Computed values

## Pca2₁ ZrO2 with an uncompensated oxygen-vacancy concentration of 1.56% of the O sublattice, (001) film at +2% biaxial strain, Zr32O63 cell, uniform polarization reversal with the polar and spacer layers swapping roles
r2SCAN+rVV10 results
cell volume per cation at the saddle point: 35.04 Å^3
calculated bandgap energy (at the transition state): 1.45 eV

## bare p(2×2) buckled-dimer (100) surface of silicon modified by adding 8.5 chlorine atoms per square nanometer, recoil ejection of Cl from the surface, kick along the outward normal to the Cl atom, which has 1 Cl-Si bond to the surface and is outermost, 1.18 nm² cell at 0 K, one trajectory after a recoil of 4.509 eV, the departing fragment being the kicked atoms with any ligands that hung on them, less any that have broken away
r2SCAN molecular dynamics results
remark: may be off, as the trajectory didn't conserve energy well
kinetic energy of the leaving fragment in the normal direction, t = 306.46 fs: 0.10 eV